DFT results

With PBE, we obtain for Sn3MoS8 (space group R-3m) (under biaxial strain of -1.2% in the (0001) plane) a density of states within about 0.4 eV of the Fermi level of 0.484 states/eV per atom, an energy relative to the unstrained cell of 1.690 meV/atom and a mean in-plane stress, positive in tension of -0.855 GPa.